DFT results

When the band of the symmetric C-H stretch of CH3 bonded to Si (one mode per cell) at the reacting site after the step N-H* + SiMe2(NMe2)2 → N-SiMe(NMe2)2* + CH4 on (0001) face of beta-Si3N4 carrying 6.0 NH2 sites and 6.0 NH sites per nm² (cell area 1.5 nm²) is calculated with PBEsol (remark: such values missed their lab check in r2SCAN+rVV10; the product may have lower forms), the harmonic wavenumber is 2938 cm-1.
When a pair made of a substitutional arsenic impurity and the carbon interstitial (As(Si)–C(i)) in elemental silicon (Si) (charge +1, C1 symmetry, local vibrational mode: the 2nd highest of 2, mainly a stretch of Si-C) is calculated with r²SCAN, the harmonic wavenumber is 918 cm-1, the harmonic wavenumber (64-site cell, one k-point) is 922 cm-1, the harmonic wavenumber (¹³C in place of ¹²C at the defect's C) is 892 cm-1 and the harmonic wavenumber (³⁰Si in place of ²⁸Si at a Si 1.74 Å from the defect's C) is 911 cm-1.
When a pair made of carbon at the silicon position and tin at the silicon position (CSi–SnSi) in alpha-quartz silicon(IV) oxide in No. 154 (charge +1, C1 symmetry, local vibrational mode: the highest of 2) is calculated with r²SCAN (remark: its lab check passed, but had no case like this), the harmonic wavenumber is 1534 cm-1 and the harmonic wavenumber (¹³C in place of ¹²C at the defect's C) is 1493 cm-1.
When a pair made of carbon at the oxygen position and tin at the hafnium position (CO–SnHf) in monoclinic hafnium(IV) oxide (charge +2, at a 3-fold site of O, C1 symmetry, local vibrational mode: the highest of 3) is calculated with RPBE at r2SCAN's lattice (remark: its lab check passed, but had no case like this), the harmonic wavenumber is 1089 cm-1.